α-Bi2O3 [P21/c] by optB86b-vdW → vL 3.41 km s⁻¹, transverse sound velocity 1.85 km s⁻¹, TD 238 K [experiment: Debye temperature 316 K (α)]